{"compound": "amorphous In-Zn oxide (In:Zn = 1:2)", "system": "In atom (bonded to 6 O at 2.15 to 2.38 Å), defect-free, quenched sample 4", "method": "r2SCAN with semicore states", "remark": "such values missed their lab check, which had only other elements; a learned potential made the glass", "indium-115 quadrupolar coupling C_Q [MHz]": -108}
{"compound": "In-Ga-O in the amorphous phase (In:Ga at. ratio 2:1)", "system": "In atom (bonded to 7 O; 3.17 Å from the defect) at interstitial H (charge -1; as H on metal; nearest metals Ga at 1.6 Å, In at 2.1 Å, In at 2.6 Å, In at 3.2 Å and In at 3.5 Å)", "method": "r²SCAN", "remark": "such values missed their lab check, which had only other elements; a learned potential made the glass; usually not the lowest form at this charge", "indium-115 quadrupolar coupling C_Q [MHz]": -371, "asymmetry parameter of the nuclear quadrupole interaction": 0.41}